{"formula": "NaAgCrCl6", "sg": "C2", "xc": "r2SCAN+U", "largest spin moment within a sphere [μB]": 2.70}
{"formula": "ordered HfIn0.5Al0.5", "sg": "P4/mmm", "xc": "DFT-r2SCAN", "nearest neighbours (Hf–Hf) [Å]": 3.04, "nearest neighbours (In–Al) [Å]": 3.04}
{"formula": "InAu5Ag5", "sg": "P-1", "xc": "DFT-r2SCAN", "states at the Fermi level per eV per atom of its element (Ag 4d)": 0.039, "states at the Fermi level per eV per atom of its element (Au 5d)": 0.074, "states at the Fermi level per eV per atom of its element (In 5s)": 0.11, "states at the Fermi level per eV per atom of its element (In 5p)": 0.56}
{"formula": "PuNaFr2I6", "sg": "Fm-3m", "xc": "r2SCAN+U", "field gradient Vzz (I) [×10²¹ V/m²]": 14.1, "field gradient's asymmetry (I)": 0.04, "quadrupole coupling size (I) [MHz]": 234, "highest NQR line (I) [MHz]": 70.1}
{"formula": "DyTb5N6", "sg": "C2/m", "xc": "DFT-r2SCAN", "remark": "4f levels left out", "computed least direct gap [eV]": 0.64}
{"formula": "Ga2CoGeO6", "sg": "C2/c", "xc": "r2SCAN+U", "energy above hull [meV/atom]": 35, "density [g/cm³]": 5.78}
{"formula": "RuMnAs6", "sg": "C2/m", "xc": "DFT-r2SCAN", "net magnetic moment [μB/atom]": 0.38}
{"formula": "Mn3Pt7", "sg": "C2/m", "xc": "DFT-r2SCAN", "net magnetic moment [μB/atom]": 0.00}
{"formula": "Ga4Cu2Ba3", "sg": "P-6m2", "xc": "DFT-r2SCAN", "nearest neighbours (Cu–Cu) [Å]": 2.52, "nearest neighbours (Cu–Ga) [Å]": 2.52, "nearest neighbours (Ga–Ga) [Å]": 2.52, "nearest neighbours (Ba–Cu) [Å]": 3.38, "nearest neighbours (Ba–Ga) [Å]": 3.52}
{"formula": "Zn3Pd12Ta", "sg": "P4/mmm", "xc": "DFT-r2SCAN", "wavelength (dip in reflectance) [nm]": 420, "reflectance (dip in reflectance) [%]": 52}
{"formula": "NbCeRbO5", "sg": "C2/c", "xc": "r2SCAN shifted to the HSE06 gap", "refractive index at 589 nm (nearly perpendicular to the bc plane)": 1.84, "refractive index at 589 nm (along b)": 1.90, "refractive index at 589 nm (at 5° from c)": 2.01}
{"formula": "CuAsSe", "sg": "Pbcn", "experiment": "density 5.5 g/cm³ (single crystal, measured density)", "xc": "DFT-r2SCAN", "energy above hull [meV/atom]": 0.0, "cohesive energy [eV/atom]": 3.27, "density [g/cm³]": 5.62}